Crystal, Space group, Case, Method, E_surf [J/m²], measured
LiSn4, P-6m2, (11-20) surface plane, DFT-r2SCAN, 0.36, -
sphalerite zinc telluride, -, (211) surface plane, r2SCAN+rVV10, 0.61, "ZnTe (F-43m): surface energy 0.56 J/m² ((110) face, fracture energy, fracture experiments)"